Calculated properties

Cu6Ni6Mn3Sc [R3]; DFT (r2SCAN); V/N 12.4 A^3/atom
Al2Se2Te [I41md]; B1WC; V/N 27.8 A^3/atom
GaGeO3 [P-31m], Sn_Ga, Sn doping level: 16.7%; mBJ; computed widest DOS gap near the Fermi level EF 3.555 eV; computed gap between the highest occupied and lowest unoccupied levels 0.000 eV
Ga2SeS [R3m], Cl_Se, sublattice concentration 1/7; r2SCAN+D3(BJ) (remark: doubtful: the moment doesn't fit the electron count, so bands are partly filled on this k-mesh); total spin moment ms of the cell 0.771 μB; maximum site-projected spin moment 0.025 μB
CuIr2Sc3(100) slab [Cmmm], 4.6 Å thin film; DFT-PBEsol; surface energy γ 1.58 J/m^2
Al3Ru4Mo [I4/mmm]; hybrid DFT (HSE06) (remark: doubtful: it includes the strain energy of another functional's geometry); formation energy per atom -0.77 eV atom⁻¹
ZnCu2SiO4 [C2/m]; hybrid DFT (HSE06); computed smallest valence-to-conduction band gap at the same k-point 3.074 eV; orientationally averaged effective hole mass (harmonic average) 1.799 m₀
Hf2TiN [Immm], (010) surface, 6.1 Å film; DFT-PBEsol; surface energy γ 2.06 J/m^2
Al2S2Se [I41md]; DFT (r2SCAN); V/N 24.5 A^3/atom
cadmium(II) bromide [R-3m], atomically thin sheet, 4 layers thick; rVV10 (remark: doubtful); orientationally averaged effective hole mass (harmonic average) 3.415 m₀
InCu2 [Fd-3m], Cd_In, sublattice concentration 1/8; r2SCAN+SOC (remark: doubtful); density of states N(E) averaged over approximately EF ± 0.4 eV 0.322 states/eV per atom
SnAg2Pd3(001) slab [P2/m], 20.8 Å thin film; hybrid DFT (HSE06) (remark: doubtful: it includes the strain energy of another functional's geometry); surface energy γ 0.97 J/m^2
Al3InAs3Sb [Pm], Sn_Al (next to 4 As), sublattice concentration 1/12; DFT (LDA); computed widest DOS gap near the Fermi level EF 0.339 eV; computed gap between the highest occupied and lowest unoccupied levels 0.000 eV
Pd2PtFe9(0001) slab [P-3m1], 12.7 Å thin film; DFT-PBEsol; surface energy γ 2.21 J/m^2
TaNbMo2As8 [Pm]; MACE-MPA-0 (machine-learned potential); Voigt–Reuss–Hill shear modulus 85.11 GPa; VRH-averaged elastic modulus E 214.9 GPa; maximum zone-centre vibrational frequency of the computational cell 259.2 cm-1; E_mix (ref. NbMoAs4 and TaMoAs4, both P2/m) -0.881 meV per atom; ν_VRH 0.263; polycrystalline P-wave velocity 5.620 km/s
TlFeBr4 [Pnna], (001) surface, 15.2 Å film; DFT (r2SCAN) (remark: not the ground state); computed bandgap 1.59 eV